Compound  Symmetry  System  Functional  Net moment [μB per atom]
MnFeNi2  P4/mmm  (110) surface, 5.6 Å film  DFT-PBEsol  2.02